Computed values

## Zr6ReBi2 (space group P-62m)
linear response in PBEsol results
λ: 1.70